Simulation summary

crystal; symmetry; system; functional; calculated E_g^dir [eV]
GeSi2N4; Pm; biaxial ε_∥ = +1%, (100) plane; HSE06@PBE; 5.045